Simulation summary

r2SCAN+rVV10 run on niter (KNO3) finished: net spin moment = 0.00 μB per atom
r2SCAN+rVV10 run on Rb2Rh3Te6 in #12 finished: net spin moment = 0.00 μB per atom
r2SCAN meta-GGA run on Zr6FeTe2 in #189 (remark: the magnetic order is undecided) finished: net spin moment = 0.15 μB per atom
r2SCAN meta-GGA run on Sr2PdIn3 in #156 finished: net spin moment = 0.00 μB per atom
r2SCAN meta-GGA run on Ti3Sn7O20 in #38 finished: net spin moment = 0.00 μB per atom
r2SCAN+rVV10 run on Ba2SnBi2 in #71 finished: net spin moment = 0.00 μB per atom
HSEsol run on GaPSe2S2 in #16 finished: net spin moment = 0.00 μB per atom
r2SCAN+rVV10 run on BaLa3Se4 in #166 finished: net spin moment = 0.00 μB per atom
r2SCAN meta-GGA run on Fe4Zn9 in I-43m finished: net spin moment = 0.80 μB per atom
HSE06+D3 run on CuPt2S4 in #10 finished: net spin moment = 0.00 μB per atom
r2SCAN meta-GGA run on double perovskite Ba2YSbO6 finished: net spin moment = 0.00 μB per atom
r2SCAN+rVV10 run on fcc Pb finished: net spin moment = 0.00 μB per atom
r2SCAN meta-GGA run on Ca2CoRu3Si4 in #115 finished: net spin moment = 0.00 μB per atom
HSE06 hybrid DFT run on In3WO7 in Cmcm (remark: the magnetic order is undecided) finished: net spin moment = 0.00 μB per atom
HSE06 hybrid DFT run on Ag2ZnSnTe4 in #82 finished: net spin moment = 0.00 μB per atom
r2SCAN+U+rVV10 run on Cu3(OH)2F4 in #14 finished: net spin moment = 0.00 μB per atom
r2SCAN meta-GGA run on LaAgSi2 in Cmcm finished: net spin moment = 0.00 μB per atom
r2SCAN meta-GGA run on CsRe3O6F10 in #2 finished: net spin moment = 0.00 μB per atom
r2SCAN+D4 run on As2Se3 in #166 finished: net spin moment = 0.00 μB per atom
r2SCAN+rVV10 run on Tl2Ge2O7 in #227 finished: net spin moment = 0.00 μB per atom
r2SCAN meta-GGA run on Tb3Co2Ge3 in #63 (remark: 4f moments left out) finished: net spin moment = 0.00 μB per atom
r2SCAN meta-GGA run on CaPbF6 in #225 finished: net spin moment = 0.00 μB per atom
r2SCAN meta-GGA run on Y3As2Te in #12 finished: net spin moment = 0.00 μB per atom
r2SCAN+rVV10 run on CuNiS2 in #36 finished: net spin moment = 0.00 μB per atom
r2SCAN meta-GGA run on BiCrTeO6 in #163 finished: net spin moment = 0.00 μB per atom
r2SCAN+rVV10 run on PbPtTe in #198 finished: net spin moment = 0.00 μB per atom
r2SCAN meta-GGA run on SrCo2Ga3 in #63 finished: net spin moment = 0.00 μB per atom
r2SCAN+rVV10 run on NaSr3NbO6 in #167 finished: net spin moment = 0.00 μB per atom
HSEsol run on Rb2HgSnTe4 in I-42m finished: net spin moment = 0.00 μB per atom
r2SCAN meta-GGA run on Zr3Co2In3 in #189 finished: net spin moment = 0.00 μB per atom
r2SCAN+rVV10 run on Ti5CN4 in #166 finished: net spin moment = 0.00 μB per atom
r2SCAN meta-GGA run on Cs2AgInCl6 double perovskite in Fm-3m finished: net spin moment = 0.00 μB per atom